Task: estimate the DFT (r2SCAN) result for the Si_C–F_i complex in 4H-silicon carbide (4H polytype, charge +1, Cs symmetry, local vibrational mode: the highest of 2, in a phonon gap).
Answer: share of the mode's kinetic energy (on the defect's Si) 0.22, share of the mode's kinetic energy (on a nearby C, the higher in share of 2 such) 0.17, share of the mode's kinetic energy (on a nearby C, the lower in share of 2 such) 0.16, share of the mode's kinetic energy (on a Si 2.11 Å from the defect's Si, the higher in share of 2 such) 0.10, share of the mode's kinetic energy (on a Si 2.11 Å from the defect's Si, the lower in share of 2 such) 0.08 and angle of the motion from the c axis (for the defect's Si) 90 degrees